First-principles data

| Crystal | Space group | Method | Result |
|---|---|---|---|
| SrC | C2/m | r2SCAN+rVV10 | dNN(C–C) 1.28 Å; minimum Sr–C interatomic distance 2.65 Å |
| Na2Ca3I8 (sodium calcium iodide) | #12 | r2SCAN+rVV10 | minimum Na–I interatomic distance 3.06 Å; minimum Ca–I interatomic distance 3.07 Å |
| La2Pd3Cu2 intermetallic | #63 | r²SCAN | minimum Pd–Cu interatomic distance 2.55 Å; minimum La–Pd interatomic distance 2.94 Å |
| TlLaGeS4 | #11 | r2SCAN+rVV10 | minimum Ge–S interatomic distance 2.18 Å; minimum La–S interatomic distance 2.90 Å; minimum Tl–S interatomic distance 3.22 Å |
| C10H11ClO2 | #2 | r2SCAN+rVV10 | minimum C–H interatomic distance 1.08 Å; minimum C–O interatomic distance 1.23 Å; dNN(C–C) 1.37 Å; minimum C–Cl interatomic distance 1.80 Å |
| BeInVF6 | P1 | r2SCAN+U+rVV10 | minimum Be–F interatomic distance 1.53 Å; minimum V–F interatomic distance 1.85 Å; minimum In–F interatomic distance 2.40 Å |
| V6NiIr5 intermetallic | #10 | r²SCAN | minimum V–Ir interatomic distance 2.59 Å; minimum V–Ni interatomic distance 2.64 Å |
| Hf12TiN7 (hafnium titanium nitride) | #148 | r²SCAN | minimum Hf–N interatomic distance 2.19 Å; minimum Ti–N interatomic distance 2.20 Å |
| RbK2BiBr6 (rubidium potassium bismuth bromide) | #146 | r2SCAN+rVV10 | minimum Bi–Br interatomic distance 2.86 Å; minimum K–Br interatomic distance 3.21 Å; minimum Rb–Br interatomic distance 3.30 Å |
| CaGa4 | I4/mmm | r²SCAN | dNN(Ga–Ga) 2.44 Å; minimum Ca–Ga interatomic distance 3.29 Å |
| AuIn6Bi2 | P2/m | r2SCAN+rVV10 | minimum Au–In interatomic distance 2.80 Å; minimum In–Bi interatomic distance 3.06 Å |
| SrSc2Se4 (strontium scandium selenide) | #62 | r2SCAN+rVV10 | minimum Sc–Se interatomic distance 2.66 Å; minimum Sr–Se interatomic distance 3.13 Å |
| YRh3Si2 (yttrium rhodium silicide) | #191 | r²SCAN | minimum Rh–Si interatomic distance 2.41 Å; minimum Y–Si interatomic distance 3.17 Å |
| Mg2Rh9Zn intermetallic | #123 | r²SCAN | dNN(Rh–Rh) 2.67 Å; minimum Rh–Zn interatomic distance 2.67 Å; minimum Mg–Rh interatomic distance 2.70 Å |
| Rb2AuCdO (rubidium gold cadmium oxide) | #11 | r2SCAN+rVV10 | minimum Cd–O interatomic distance 2.09 Å; minimum Rb–O interatomic distance 2.68 Å; minimum Au–Cd interatomic distance 2.69 Å |
| AgScSe2 (silver scandium selenide) | #19 | r²SCAN | minimum Ag–Se interatomic distance 2.70 Å; minimum Sc–Se interatomic distance 2.70 Å |
| MnPd6Cu3 intermetallic | #11 | r²SCAN | minimum Pd–Cu interatomic distance 2.57 Å; minimum Mn–Pd interatomic distance 2.68 Å; dNN(Pd–Pd) 2.69 Å |
| B4CO4 | #82 | r²SCAN | minimum B–O interatomic distance 1.49 Å; minimum B–C interatomic distance 1.56 Å |
| ZnAl2Te3Se | #1 | r2SCAN+rVV10 | minimum Al–Se interatomic distance 2.42 Å; minimum Zn–Se interatomic distance 2.49 Å; minimum Al–Te interatomic distance 2.62 Å |
| Ta6VPd intermetallic | #139 | r²SCAN | minimum Ta–Pd interatomic distance 2.79 Å; dNN(Ta–Ta) 2.79 Å; minimum Ta–V interatomic distance 2.79 Å |
| La2Pd4AuGa3 intermetallic | #115 | r²SCAN | minimum Pd–Ga interatomic distance 2.49 Å; minimum Pd–Au interatomic distance 2.71 Å; minimum La–Pd interatomic distance 3.17 Å |
| YbPdZn intermetallic | #62 | r²SCAN | minimum Pd–Zn interatomic distance 2.60 Å; minimum Yb–Pd interatomic distance 2.96 Å |
| Mn2NiZn9 intermetallic | #2 | r²SCAN | dNN(Zn–Zn) 2.58 Å; minimum Ni–Zn interatomic distance 2.59 Å; minimum Mn–Zn interatomic distance 2.60 Å |
| Y5Cu4Ag intermetallic | #123 | r²SCAN | minimum Y–Cu interatomic distance 2.99 Å; minimum Y–Ag interatomic distance 3.12 Å |
| FrLiAmO3 (francium lithium americium oxide) | #63 | r²SCAN | minimum Li–O interatomic distance 1.93 Å; minimum Am–O interatomic distance 2.25 Å; minimum Fr–O interatomic distance 3.25 Å |
| CaZn2GaAl intermetallic | #119 | r²SCAN | dNN(Zn–Zn) 2.45 Å; minimum Zn–Al interatomic distance 2.59 Å; minimum Zn–Ga interatomic distance 2.59 Å; minimum Ca–Zn interatomic distance 3.14 Å |
| C12H17BrO2 | P-1 | r2SCAN+rVV10 | minimum C–H interatomic distance 1.09 Å; minimum C–O interatomic distance 1.22 Å; minimum C–Br interatomic distance 1.99 Å |
| La2Te5O13 | #2 | r2SCAN+rVV10 | minimum Te–O interatomic distance 1.86 Å; minimum La–O interatomic distance 2.34 Å |
| K2ThSi3O9 | #176 | r²SCAN | minimum Si–O interatomic distance 1.61 Å; minimum Th–O interatomic distance 2.31 Å; minimum K–O interatomic distance 2.81 Å |
| Zr3Al2N (zirconium aluminum nitride) | #213 | r²SCAN | minimum Zr–N interatomic distance 2.30 Å; dNN(Al–Al) 2.72 Å |
| ordered Cs0.5K0.5BrF | #107 | r2SCAN+rVV10 | minimum Br–F interatomic distance 2.28 Å; dNN(Br–Br) 2.38 Å; minimum K–F interatomic distance 2.51 Å; minimum Cs–F interatomic distance 2.90 Å |
| Mg14MnSn intermetallic | #38 | r²SCAN | dNN(Mg–Mg) 3.08 Å; minimum Mg–Mn interatomic distance 3.08 Å; minimum Mg–Sn interatomic distance 3.11 Å |